Calculations on IrMnRhV (Pmmm) (ε_biax = +4.5% in the (001) plane, all other strains zero) with LDA (remark: doubtful) yield a magnetic moment per atom of 0.39 μ_B/atom.
With r²SCAN, we obtain for Ca₂CoO₂S₂Zn (P3m1) a magnetic moment per atom of 0.38 μ_B/atom.
Calculations on Al₄Mn₃PdY₂ (P-4m2) with r²SCAN yield a magnetic moment per atom of 1.13 μ_B/atom.
With r²SCAN, we obtain for Se₆TaTi₂ (C2/m) (lattice fixed to that of TaSn₂Se₆) a magnetic moment per atom of 0.09 μ_B/atom.
Calculations on Co₄Cu₅Ni (P2/m) (uniaxially strained by +0.8% along [100]) with EV93 yield a magnetic moment per atom of 0.73 μ_B/atom.
With r²SCAN, we obtain for Cu₇Fe (Fm-3m) (lattice fixed to that of FeIr₇) a magnetic moment per atom of 0.40 μ_B/atom.
Calculations on CoCuIrRh (P3m1) (moments aligned in the same direction) with LDA yield a magnetic moment per atom of 0.63 μ_B/atom.
Calculations on ClPrS (P4/nmm) with r²SCAN yield a magnetic moment per atom of 0.67 μ_B/atom.
With LAK, we obtain for Fe₂MgO₉Sr₃ (P-3m1) ((0001) in-plane biaxial strain of -4.5%) a magnetic moment per atom of 0.00 μ_B/atom.
With r²SCAN, we obtain for CuSnO3 (R-3) a magnetic moment per atom of 0.20 μ_B/atom.
Calculations on Mo₂S₄Te₂V (P3m1) (lattice fixed to that of WMo₂S₄Te₂) with LDA yield a magnetic moment per atom of 0.06 μ_B/atom.
Calculations on AuMn₃N (P-4m2) with SCAN yield a magnetic moment per atom of 0.00 μ_B/atom.
With vdW-DF, we obtain for IrMn₃RhSe₈ (Cm) (P = 4 GPa) (remark: not the ground state) a magnetic moment per atom of 0.66 μ_B/atom.
With TM, we obtain for Fe5Ga2Si (I4/mmm) (+1.5% biaxial strain in the (001) plane) a magnetic moment per atom of 0.29 μ_B/atom.
With HSE, we obtain for Mg2Co3Ga (R-3m) a magnetic moment per atom of 0.97 μ_B/atom.
Calculations on STe₇V₂W₂ (P3m1) with LDA yield a magnetic moment per atom of 0.13 μ_B/atom.
Calculations on C₁₂H₂₀CoN₂O₁₂ (C2/m) (P = 2 GPa) with rVV10 yield a magnetic moment per atom of 0.06 μ_B/atom.
With PBEsol+SOC, we obtain for Fe₂NiW (P4/mmm) (ε_biax = +1.6% in the (001) plane, all other strains zero) a magnetic moment per atom of 0.44 μ_B/atom.
With LDA, we obtain for AlCo₂Fe₂ (R-3m) a magnetic moment per atom of 1.43 μ_B/atom.
Calculations on PuAl3 (R-3m) (+3.6% uniaxial strain along [11-20]) with LDA (remark: not the ground state) yield a magnetic moment per atom of 1.34 μ_B/atom.
Calculations on RuCoNiCu2Al5 (Amm2) with HSE yield a magnetic moment per atom of 0.08 μ_B/atom.
With LDA, we obtain for KCuMnCl6 (P312) a magnetic moment per atom of 0.33 μ_B/atom.
Calculations on IrNi3Cu2 (P-3m1) with HSE yield a magnetic moment per atom of 0.66 μ_B/atom.
With N12, we obtain for Ag₂MgMnO₄ (P2/m) ((001) in-plane biaxial strain of -2.25%) a magnetic moment per atom of 0.38 μ_B/atom.